Simulation summary

Calculations on Gd2LiHI4 (Pmma) with r2SCAN meta-GGA yield a highest magnetic moment on any atom of 6.98 Bohr magnetons, a magnetization of 0.00 T and an energy of the lowest non-ferromagnetic order relative to the ferromagnetic state of -75 meV per magnetic atom.
Calculations on GaCoMn4 (P42/mmc) with r2SCAN meta-GGA yield a crystallographic density Dx of 7.16 g/cm³, a signed distance to the hull of all other phases (positive above) of -3 meV atom⁻¹, an atomisation energy per atom of 3.63 eV per atom and a DOS(EF) of 0.38 per eV per atom.
With r²SCAN+U, we obtain for V4CuO11 (Cm) (remark: the magnetic order is undecided) a magnetization M of 0.06 μB/atom.
Calculations on Co3VY (P3m1) with r2SCAN meta-GGA yield a formation energy per atom of -0.02 eV per atom.
Calculations on Pt2ScTh (Fm-3m) with r2SCAN meta-GGA yield a crystallographic density Dx of 13.03 g/cm³, a signed distance to the hull of all other phases (positive above) of 217 meV atom⁻¹, an atomisation energy per atom of 6.43 eV per atom and a DOS(EF) of 0.86 per eV per atom.
With r2SCAN meta-GGA, we obtain for the hexagonal nickel monotelluride (10-11) surface an electron work function of 4.71 eV.
With DFT (PBEsol), we obtain for the Co6TaTi (110) surface (Fm-3m) (spin polarization neglected) a surface energy per unit area of 3.26 J/m².
With AMSET (on r²SCAN's bands), we obtain for Bi2Sr4Te (I-42d) (light: sun, lifetime: 1, gap: HSE06, bands: semilocal) an electron mobility μn in the solar cell of 11.4 cm² V⁻¹ s⁻¹ and a hole mobility μp in the solar cell of 70.2 cm² V⁻¹ s⁻¹.
With r²SCAN+rVV10, we obtain for Pt2K2Rb7C4I5 (P21/m) a crystallographic density Dx of 3.93 g/cm³, a signed distance to the hull of all other phases (positive above) of 18 meV atom⁻¹ and an atomisation energy per atom of 3.80 eV per atom.
Calculations on CuGaO5As (Pnma) with r²SCAN+U yield a crystallographic density Dx of 5.20 g/cm³.
With r2SCAN meta-GGA, we obtain for Mo2SrO5 (P2/m) a crystallographic density Dx of 6.34 g/cm³, a signed distance to the hull of all other phases (positive above) of 63 meV atom⁻¹, an atomisation energy per atom of 5.85 eV per atom and a DOS(EF) of 0.26 per eV per atom.
With diffusion Monte Carlo on cohesion (with LDA's fixed nodes, against r²SCAN), we obtain for NaCl-type lithium iodide a DMC correction to the cohesive energy of 0.14 eV per atom.